Computed values

Calculations on chain-C6 adsorbed on Mo(321) (chain-C6: a chain of bare carbon atoms) with rev-vdW-DF2 yield a d(C_ads–Mo_surf), shortest of 2.12 Å and a max. C-C bond length (adsorbate) of 1.51 Å.
With rev-vdW-DF2, we obtain for CHCHCHCHCC/β-Mo$_2$N(001) (mixed Mo/N termination) a d(C_ads–Mo_surf), shortest of 2.10 Å and a max. C-C bond length (adsorbate) of 1.45 Å.